First-principles data

With r2SCAN+rVV10, we obtain for a free-standing (011) film of 8 cation layers cut from polar orthorhombic (Pca21) Hf0.5Zr0.5O2 (polar axis c, Hf and Zr in alternate planes, in-plane lattice relaxed, with areas as cut, with 1 × (OH⁻ added on the positive face and H⁺ added on the negative face) per 37 Å² cell) (remark: not checked against measurements) a polar displacement in the film's middle as a share of the bulk's (along the bulk's direction) of 111 %, a polar displacement of the cations relative to the anions in the film's middle (in-plane magnitude) of 0.227 Å and a polar displacement of the cations relative to the anions in the film's middle (toward the positive face) of 0.226 Å.
With r2SCAN+rVV10, we obtain for a freestanding (111)-oriented ZrO₂ thin film 2 cation layers thick, cut from the ferroelectric orthorhombic Pca2_1 phase (polar axis c, bare) (remark: not checked against measurements) a polar displacement in the film's middle as a share of the bulk's (along the bulk's direction) of 48 %, a polar displacement of the cations relative to the anions in the film's middle (in-plane magnitude) of 0.183 Å and a polar displacement of the cations relative to the anions in the film's middle (toward the positive face) of 0.006 Å.
With r2SCAN+rVV10, we obtain for a freestanding (001)-oriented HfO₂ thin film 6 cation layers thick, cut from the ferroelectric orthorhombic Pca2_1 phase (polar axis c, with 4 H2O taken up on each face and 1 × (H⁺ taken off on the positive face and H⁺ added on the negative face) per 26 Å² cell) (remark: not checked against measurements) a polar displacement in the film's middle as a share of the bulk's (along the bulk's direction) of 108 %, a polar displacement of the cations relative to the anions in the film's middle (in-plane magnitude) of 0.005 Å and a polar displacement of the cations relative to the anions in the film's middle (toward the positive face) of 0.312 Å.